DFT results

Calculations on Ti incorporated on the In sublattice in InAs (defect charge of +1) with DFT (PBEsol) (remark: the host's gap nearly or wholly closes in this functional) yield a force constant k of the Ti–As stretch (4 nearest As atoms) of 6.1 eV/Å².
Calculations on Ti incorporated on the B sublattice in cubic BAs (No. 216) (neutral defect with 1 unpaired electron, Ti moves off the site, effectively an interstitial with an adjacent vacancy) with DFT (PBEsol) (remark: its small supercell probably lowers the symmetry; rough, as its electronic state depends on the k-points; sensitive to a small gap between the defect's levels) yield a radial force constant for the 4th shortest Ti–As contact (counting As atoms neighbouring Ti or its unrelaxed site) of 6.2 eV/Å², a radial force constant for the 5th shortest Ti–As contact (counting As atoms neighbouring Ti or its unrelaxed site) of 6.4 eV/Å², a radial force constant for the 6th shortest Ti–As contact (counting As atoms neighbouring Ti or its unrelaxed site) of 5.3 eV/Å² and a radial force constant for the 7th shortest Ti–As contact (counting As atoms neighbouring Ti or its unrelaxed site) of 0.6 eV/Å².